Computed values

Formula; Space group; Method; G [GPa]; Young's modulus E [GPa]; Negative ratio of transverse to axial strain; ρ [g cm⁻³]; Bulk modulus (K) [GPa]; Universal anisotropy index A^U
C26H14F4I2N6; P-1; r²SCAN+rVV10; 5.5; 14.3; 0.31; 2.09; 11.3; 4.1
C6H12MnN8O2; C2/c; r²SCAN+rVV10; 6.9; 18.6; 0.34; 1.72; 18.5; 2.3
WMnPd6; P4/mmm; DFT-r2SCAN; 89.7; 233; 0.30; 12.2; 194; 0.43
C3Hf2Ti; No. 164; DFT-r2SCAN; 189; 453; 0.20; 10.4; 247; 0.00
YPd3Au2; Cmmm; DFT-r2SCAN; 50.3; 135; 0.34; 12.8; 143; 0.40
B2GdRu; No. 62; DFT-r2SCAN; 110; 276; 0.25; 9.20; 182; 0.12
Mo3NPt2; No. 213; DFT-r2SCAN; 141; 368; 0.31; 14.3; 318; 0.01
Sc5Ga4; C2/m; DFT-r2SCAN; 50.9; 126; 0.23; 4.57; 78.3; 0.70
Pd4RuZn5; No. 47; DFT-r2SCAN; 59.6; 160; 0.34; 10.3; 167; 2.0
C4H8CdF4MoN2O4; P3221; r²SCAN+rVV10; 11.9; 31.0; 0.30; 2.88; 22.3; 0.86
Co2RhSc4; No. 166; DFT-r2SCAN; 45.8; 117; 0.27; 5.41; 85.3; 1.3
Al5CuFeLa; No. 44; DFT-r2SCAN; 65.1; 158; 0.21; 4.66; 91.0; 0.13
Cd5S4Se; No. 160; r²SCAN+rVV10; 15.7; 43.3; 0.38; 4.98; 61.0; 1.5
In2Te4V; No. 164; r²SCAN+rVV10; 15.4; 39.3; 0.28; 5.69; 28.4; 0.69
AgLa4Pd3; No. 25; DFT-r2SCAN; 15.0; 41.8; 0.39; 7.72; 64.5; 0.58
MgSb3Zr5; No. 193; DFT-r2SCAN; 62.1; 157; 0.26; 7.23; 110; 0.30